Relaxed structures from a DFT study of an Al vacancy near the interface of SiO2 on the polar faces of Al0.25Ga0.75N

They can include metastable forms and reference structures, such as a clean host or a free molecule. Learned potentials proposed many of the starting structures, and made any amorphous part.

A periodic cell (Al39Ga118H12N150O146Si66, charge -1, net moment 2 μB), relaxed in HSE06:
531
Lattice="11.0371 11.4701 0 -11.9201 11.4701 0 0.8757 -0.6175 24.9292" pbc="T T T"
N -2.989 7.171 0.527
N -9.169 8.837 0.455
N 2.316 8.83 0.464
N -3.41 18.644 0.475
N -6.846 11.064 0.607
N 4.636 11.06 0.592
N -2.066 4.157 0.698
N 3.306 5.713 0.728
N 0.169 6.443 0.719
N -6.057 7.935 0.71
N 5.435 7.93 0.693
N -2.503 15.62 0.686
N -5.67 16.359 0.745
N 2.862 17.18 0.732
N -0.267 17.909 0.717
N 5.804 16.359 0.76
N -1.15 21.033 0.847
N -1.094 1.134 0.937
N 1.046 3.393 0.859
N -0.715 9.557 0.86
N -3.686 10.326 0.88
N 7.798 10.322 0.852
N -10.025 11.887 0.877
N 1.456 11.883 0.88
N -1.537 12.596 0.938
N -4.683 13.373 0.878
N 6.796 13.374 0.877
N 0.605 14.857 0.857
N -7.773 14.162 0.956
N 3.703 14.157 0.956
Ga -7.379 9.303 1.234
Ga 4.108 9.298 1.225
Ga -3.878 16.874 1.242
Ga -1.611 19.181 1.231
Ga -3.443 5.399 1.276
Ga 1.931 7.029 1.281
Ga -1.176 7.708 1.255
Ga -4.255 8.514 1.334
Ga 7.235 8.508 1.301
Al -10.412 10.065 1.285
Al 1.064 10.061 1.287
Ga -8.162 12.319 1.329
Ga 3.317 12.312 1.325
Ga -0.753 16.162 1.346
Ga 1.493 18.501 1.276
Ga -2.453 2.393 1.417
Ga 2.801 3.97 1.433
Ga -0.313 4.698 1.354
Al 5.032 6.17 1.379
Al 9.502 10.855 1.438
Ga -5.119 11.557 1.372
Ga 6.362 11.554 1.353
Ga -2.894 13.858 1.415
Ga 2.358 15.435 1.434
Al 4.586 17.64 1.39
Al 0.605 1.656 1.466
Al -1.977 10.851 1.458
Al 0.163 13.119 1.466
Ga -5.999 14.639 1.505
Ga 5.476 14.636 1.509
N -1.187 7.72 3.227
N 7.18 8.482 3.249
N -7.355 9.23 3.231
N 4.125 9.228 3.22
N 1.12 9.981 3.201
N -3.866 16.917 3.229
N -1.625 19.191 3.207
N 0.681 21.454 3.201
N 0.645 1.648 3.326
N -0.291 4.694 3.294
N -3.426 5.45 3.257
N 5.024 6.218 3.276
N 1.988 7.014 3.258
N -4.303 8.485 3.276
N -2.013 10.792 3.326
N 9.467 10.797 3.308
N -5.129 11.559 3.316
N 6.349 11.56 3.301
N -8.174 12.328 3.294
N 3.303 12.323 3.292
N 0.202 13.112 3.325
N -0.733 16.157 3.288
N 4.582 17.689 3.287
N 1.55 18.484 3.258
N 2.825 3.998 3.362
N -2.927 13.873 3.355
N 8.552 13.88 3.356
N -5.994 14.674 3.413
N 5.484 14.677 3.416
N 2.383 15.467 3.364
Ga -1.135 1.126 3.931
Ga -2.065 4.215 3.937
Al 3.276 5.751 3.91
Ga 0.184 6.484 3.893
Ga -2.945 7.223 3.912
Al -6.038 7.989 3.877
Al 5.441 7.989 3.862
Al 2.402 8.76 3.887
Ga -0.672 9.499 3.881
Ga -3.798 10.275 3.93
Ga 7.681 10.276 3.901
Ga -6.887 11.023 3.929
Ga 4.591 11.019 3.923
Ga -9.951 11.801 3.877
Ga 1.524 11.792 3.882
Ga -1.575 12.592 3.94
Ga -2.511 15.678 3.925
Al -5.58 16.445 3.913
Al 5.897 16.446 3.931
Al 2.839 17.218 3.913
Ga -0.257 17.949 3.871
Ga -3.386 18.688 3.881
Al 1.962 20.23 3.886
Ga -1.117 20.971 3.857
Ga 1.048 3.443 3.953
Ga -4.692 13.344 3.975
Ga 6.787 13.346 3.966
Ga -7.782 14.13 3.954
Ga 3.698 14.124 3.951
Ga 0.606 14.901 3.951
N 3.249 5.757 5.804
N -6.039 8.027 5.783
N 5.44 8.027 5.77
N 2.431 8.742 5.803
N -0.672 9.511 5.822
N -9.957 11.814 5.817
N 1.516 11.805 5.818
N -5.567 16.439 5.802
N 5.909 16.445 5.822
N 2.816 17.227 5.811
N -0.228 17.917 5.841
N -3.366 18.71 5.827
N 1.988 20.21 5.809
N -1.117 20.983 5.804
N 1.017 3.451 5.88
N -2.008 4.223 5.878
N 0.214 6.456 5.859
N -2.927 7.249 5.86
N -3.829 10.31 5.881
N 7.655 10.314 5.851
N -6.859 11.01 5.889
N 4.622 11.009 5.884
N -1.575 12.58 5.87
N 9.904 12.588 5.865
N -4.706 13.309 5.905
N 6.775 13.316 5.895
N -7.787 14.124 5.89
N 3.696 14.122 5.883
N 0.576 14.908 5.878
N -2.457 15.682 5.869
Al 1.957 6.996 6.44
Ga 9.458 10.783 6.437
Al -0.713 16.161 6.448
Al 1.512 18.452 6.418
Ga -1.588 19.208 6.441
Ga 0.645 21.507 6.445
Ga 0.647 1.631 6.467
Ga 2.799 3.968 6.468
Al -0.266 4.707 6.473
Ga -3.373 5.468 6.528
Ga 5.029 6.237 6.477
Ga -1.142 7.746 6.485
Ga -4.276 8.508 6.505
Ga 7.211 8.509 6.46
Al -7.309 9.255 6.452
Al 4.159 9.251 6.453
Ga 1.091 10.027 6.486
Ga -2.015 10.776 6.463
Al -5.129 11.556 6.487
Al 6.355 11.561 6.463
Ga -8.199 12.315 6.481
Ga 3.27 12.312 6.474
Ga 0.203 13.082 6.485
Ga -2.913 13.863 6.459
Ga 8.563 13.879 6.45
Ga -6.001 14.658 6.485
Ga 5.477 14.658 6.489
Ga 2.36 15.428 6.453
Ga -3.819 16.933 6.509
Ga 4.595 17.719 6.502
N 1.971 6.98 8.325
N 6.369 11.585 8.35
N -0.712 16.133 8.328
N 1.519 18.434 8.318
N 0.686 1.585 8.406
N 2.828 3.925 8.399
N -0.261 4.675 8.356
N 5.083 6.223 8.448
N -1.161 7.769 8.425
N 7.195 8.485 8.409
N -7.269 9.232 8.362
N 4.216 9.229 8.365
N -10.372 10.101 8.406
N 1.109 10.097 8.428
N -2.006 10.762 8.391
N 9.477 10.771 8.377
N -5.134 11.574 8.379
N -8.225 12.356 8.432
N 3.248 12.36 8.415
N 0.24 13.04 8.425
N -2.917 13.85 8.374
N 8.56 13.872 8.364
N -6.031 14.693 8.434
N 5.45 14.698 8.441
N 2.392 15.392 8.382
N -1.603 19.233 8.382
N -3.416 5.446 8.476
N -6.389 6.248 8.491
N -4.315 8.481 8.463
N -3.861 16.914 8.461
Ga 9.901 12.598 8.927
Al 3.697 14.143 8.933
Al -7.783 14.152 8.934
Ga -0.29 17.923 8.925
Ga 1.974 20.234 8.907
Ga -2.029 4.176 9.03
Ga 3.289 5.706 9.039
Ga 0.18 6.478 8.977
Al 5.479 7.983 9.047
Ga -3.785 10.281 9.003
Ga 7.683 10.282 8.974
Ga -6.892 11.044 9.022
Ga 4.593 11.041 8.959
Ga -1.58 12.564 8.98
Ga -4.689 13.376 9.014
Ga 6.797 13.383 9.018
Ga 0.617 14.852 9.032
Ga -2.479 15.63 9.007
Ga 2.867 17.152 9.02
Ga -1.094 20.995 9.03
Ga 1.055 3.392 9.061
Ga -2.925 7.245 9.112
Ga 2.421 8.775 9.054
Ga -0.645 9.54 9.117
Al -9.938 11.847 9.052
Al 1.548 11.823 9.09
Al -5.583 16.418 9.125
Al 5.905 16.424 9.137
Ga -3.366 18.71 9.085
Al -6.023 8.008 9.151
N 9.885 12.618 10.824
N -7.816 14.193 10.766
N 3.661 14.229 10.763
N -0.242 17.945 10.848
N 1.95 20.163 10.841
N -2.017 4.11 10.941
N 0.205 6.471 10.897
N 5.695 7.795 10.95
N 2.342 8.689 10.919
N -3.765 10.293 10.917
N 7.758 10.295 10.909
N 4.689 11.342 10.866
N -1.599 12.588 10.881
N -2.463 15.568 10.914
N 1.002 3.285 11.016
N 3.225 5.716 11.016
N -2.921 7.242 11.045
N -6.932 11.024 11.006
N -9.911 11.862 11.011
N 1.58 11.859 11.038
N -4.651 13.375 10.96
N 6.856 13.415 10.971
N 0.573 14.784 10.971
N 2.794 17.204 10.998
N -3.3 18.7 11.025
N -1.034 21.033 11.026
N -6.109 8.079 11.142
N -0.629 9.587 11.081
N -5.581 16.372 11.089
N 5.89 16.408 11.098
Al 1.471 18.429 11.15
Al 1.927 6.999 11.266
Ga 9.524 10.843 11.362
Ga -0.253 4.685 11.543
Ga -2.011 10.819 11.531
Ga -5.105 11.574 11.505
Ga -8.096 12.475 11.505
Ga 3.338 12.521 11.543
Al -2.884 13.833 11.54
Ga -0.701 16.133 11.51
Al 0.545 1.507 11.591
Ga 2.767 3.892 11.641
Al -7.505 9.334 11.641
Ga -10.263 10.052 11.576
Ga 6.465 11.611 11.556
Al 0.135 13.007 11.566
Al 8.616 13.848 11.56
Ga -6.083 14.534 11.561
Ga 5.392 14.556 11.562
Ga 2.322 15.381 11.632
Ga -3.738 16.868 11.632
Ga -3.297 5.415 11.657
Ga -1.099 7.76 11.736
Ga -4.226 8.544 11.684
Ga 7.341 8.541 11.699
Ga 1.258 10.002 11.738
Ga -1.521 19.197 11.718
Ga 4.976 6.176 11.807
Ga 4.552 17.69 11.801
O -6.89 13.447 13.026
O 4.581 13.463 13.018
O 0.105 0.707 13.119
O -8.793 9.732 13.102
H 2.828 3.778 13.165
O -0.226 12.533 13.199
O 8.873 13.502 13.235
O -2.658 13.619 13.24
H 2.367 15.292 13.157
O -0.56 16.607 13.249
H -1.303 19.347 13.234
O -0.132 5.136 13.29
H -0.992 7.816 13.264
O -4.996 11.413 13.278
O 6.496 11.41 13.312
O -2.829 5.227 13.387
O -3.246 16.729 13.357
O -3.958 8.94 13.455
O 7.5 8.908 13.463
O 1.673 9.78 13.507
O 4.938 6.117 13.63
O 4.496 17.533 13.634
O -2.402 11.067 13.72
Si -1.651 12.588 13.947
Si -3.978 10.437 14.024
Si 9.787 12.43 14.016
Si 7.394 10.37 14.132
O 8.953 11.001 14.118
Si -1.443 5.243 14.2
Si -1.864 16.703 14.171
O 3.165 7.777 14.542
Si 4.688 13.74 14.634
Si -6.766 13.757 14.633
Si -8.481 9.281 14.683
Si 2.633 9.31 14.689
O -5.582 14.887 14.745
O 2.79 19.167 14.663
O 3.965 10.249 14.754
O 5.855 14.89 14.772
Si 4.045 6.47 14.926
O -7.085 10.031 14.912
Si 3.652 17.822 14.974
O -8.222 14.237 15.149
O 3.211 14.185 15.123
O -1.856 18.02 15.148
O -1.371 4.006 15.233
O 2.947 5.291 15.213
O -1.463 6.554 15.191
O -1.809 15.481 15.218
O 2.505 16.696 15.242
O -0.783 1.474 15.473
O 6.567 10.294 15.54
O -4.562 10.519 15.546
O -6.374 12.493 15.548
O 5.091 12.485 15.545
O -1.359 12.942 15.498
O 1.124 3.299 15.674
O 0.65 14.72 15.716
Si 2.654 3.817 15.805
O -9.593 9.584 15.818
Si -6.113 10.931 15.838
Si 5.06 10.88 15.761
Si 2.188 15.217 15.821
O -4.226 17.083 15.843
O -3.804 5.593 15.903
Si -0.43 2.972 15.999
Si -0.916 14.428 16.019
Si -4.869 15.581 16.033
O 1.874 9.389 16.114
Si 6.613 15.543 16.057
Si -3.021 18.143 16.241
Si -2.604 6.66 16.309
O 4.939 6.672 16.317
O -6.493 6.554 16.355
O 8.608 8.271 16.454
O -2.923 8.249 16.583
O -1.012 21.118 16.585
O -0.641 9.626 16.742
O -3.873 14.519 16.736
O 7.647 14.485 16.696
O -6.085 15.811 17.079
Si 0.5 20.874 17.139
O 5.435 15.717 17.16
Si 0.855 9.335 17.33
Si 9.449 9.402 17.264
O -6.579 10.575 17.337
O 4.566 10.55 17.267
O 2.91 3.857 17.378
Si -2.096 9.38 17.416
O 2.498 15.246 17.386
O 8.568 10.744 17.498
O -0.907 3.039 17.564
Si 5.499 5.83 17.618
O -1.384 14.539 17.579
O -2.957 10.733 17.68
Si 5.089 17.207 17.682
O -2.531 17.654 17.706
O -2.083 6.153 17.759
O 0.615 19.413 17.882
Si -2.47 2.946 18.035
O 0.909 7.883 18.082
Si -2.941 14.457 18.068
O -10.114 10.544 18.231
O 6.844 6.317 18.444
O 1.286 10.498 18.395
O -4.623 6.246 18.519
O 4.327 5.67 18.714
O 3.89 17.072 18.749
Si 3.089 4.622 18.762
Si 4.785 10.981 18.806
Si 7.923 11.473 18.818
O 8.322 13.025 18.794
Si 2.623 16.059 18.751
O -2.076 20.413 18.772
Si -3.112 5.738 18.936
O -1.701 8.926 18.926
Si -6.597 11.012 18.889
O 6.347 11.312 18.946
O -3.138 13.079 18.868
Si -3.576 17.273 18.883
Si -3.52 11.524 18.995
O 1.322 17.003 18.954
O -2.959 4.125 19.052
O 1.777 5.508 19.091
O -7.492 12.355 19.068
O 3.958 12.352 19.11
O -3.431 15.662 19.052
O -5.088 11.403 19.227
Si 0.89 18.534 19.243
Si 1.312 7.023 19.399
O 3.38 3.413 19.782
O -7.114 9.739 19.769
O 4.357 9.727 19.767
Si -10.308 11.092 19.759
O 2.849 14.876 19.817
Si 1.159 11.071 19.905
O 2.071 1.156 19.989
O 2.12 19.255 19.999
O 2.548 7.789 20.1
Si 9.869 9.863 20.111
O 8.544 10.765 20.142
O 1.6 12.617 20.081
Si -8.364 13.308 20.06
Si 3.083 13.304 20.1
O 11.102 10.901 20.157
O -3.086 17.992 20.24
O -0.41 18.39 20.221
O -2.63 6.433 20.309
Si -1.619 9.841 20.267
O -2.88 10.831 20.314
O 0.042 6.847 20.403
O -0.358 10.836 20.375
Si -8.277 9.091 20.699
Si 3.23 9.097 20.751
O -9.436 10.215 20.797
O 2.105 10.244 20.915
Si -1.803 18.62 21.003
Si -1.382 7.094 21.102
O -1.97 20.213 21.256
O -1.578 8.68 21.37
O -7.577 13.335 21.468
O 3.904 13.366 21.489
O -6.128 11.207 22.108
O 5.372 11.226 22.087
O -7.867 8.649 22.213
O 3.659 8.666 22.267
O -1.858 17.948 22.508
O -1.436 6.442 22.609
Si -6.673 12.628 22.583
Si 4.808 12.632 22.585
O 5.365 4.205 23.23
O -5.358 8.638 23.184
O 6.162 8.639 23.177
O 4.923 15.684 23.233
O 0.002 4.292 23.298
O 1.58 7.307 23.268
O -0.451 15.781 23.286
O 1.118 18.786 23.27
O -1.256 1.925 23.394
O -2.696 4.095 23.408
O 2.77 4.701 23.358
O -4.102 6.248 23.434
O -5.482 13.417 23.353
O -1.682 13.389 23.381
O 5.988 13.421 23.373
O -3.131 15.56 23.39
O 2.325 16.168 23.358
O -4.514 17.729 23.401
O 1.561 0.873 23.518
Ga -5.453 10.378 23.547
Ga 6.032 10.38 23.527
O 1.117 12.328 23.52
O 4.688 6.616 23.557
O -2.786 8.32 23.64
O 8.743 8.336 23.578
Si 2.722 8.371 23.577
O -1.143 10.331 23.648
O 10.351 10.35 23.636
O -3.709 10.9 23.604
O 7.778 10.909 23.584
O 4.222 18.092 23.568
Si 2.272 19.846 23.555
Ga 1.208 5.569 23.695
Si -2.552 6.736 23.733
O 2.021 9.848 23.718
O -9.439 9.866 23.69
O -7.787 12.142 23.733
O 3.696 12.114 23.726
Ga -4.895 15.185 23.723
Ga 6.579 15.19 23.738
Ga 0.767 17.042 23.693
Si -2.959 18.221 23.664
Si -1.261 3.467 23.812
Si 6.16 7.238 23.849
Si -1.698 14.931 23.799
Ga -0.184 0.594 23.888
Si 4.218 5.08 23.858
Si -5.341 7.241 23.867
Ga -0.629 12.046 23.887
Si 3.771 16.549 23.862
Si -2.612 9.849 24.044
Si 8.879 9.859 24.014
Si -9.185 11.419 24.05
Si 2.292 11.404 24.052
H 1.948 2.759 24.765
H 0.104 9.037 24.771
H -3.843 12.718 24.785
H 7.637 12.728 24.783
H 1.51 14.219 24.763
H -0.328 20.516 24.758
H -6.808 13.575 24.872
H 4.677 13.571 24.873
